Simulation summary

[PBE0+D3(BJ)] Cu2Ti3TeP6O24 (space group R3): calculated band-gap energy = 2.89 eV
[PBE+D3(BJ)] trigonal ordered ZnS₀.₅Te₀.₅ (space group P3m1), (112̄0)-plane biaxial strain: -0.75%: calculated band-gap energy = 0.30 eV; vs lab value: unstrained ZnS0.5Te0.5 (alloy): band gap = 2.36 eV
[r2SCAN+SOC] B1 SeY, (001)-plane biaxial strain: +2.4%: calculated band-gap energy = 0.00 eV; vs lab value: unstrained SeY (Fm-3m): band gap = 0 eV (a metal, no gap)
[PBE+D3(BJ)] orthorhombic H₂O (space group C222₁): calculated band-gap energy = 5.27 eV; vs lab value: H2O (ice, P63/mmc): optical gap = 7.4 eV (ultraviolet absorption edge)
[PBE+U] orthorhombic Li₄O₄Ti (space group Cmcm), +0.5% axial strain in the [001] direction: calculated band-gap energy = 5.01 eV
[DFT-LDA] rhombohedral HfMgSb₂ (space group R3̄m), same cell size and shape as MgHfBi₂: calculated band-gap energy = 0.00 eV
[r2SCAN+rVV10] Hf₂S₂Se₄Zr, free-standing 2D crystal, uniaxially strained in-plane by +1.5%, normal to a shortest lattice vector: calculated band-gap energy = 1.15 eV
[GW (G0W0@PBE)] monoclinic ordered Mg₀.₅Cd₀.₅Cl₂ (space group P2/m): calculated band-gap energy = 6.13 eV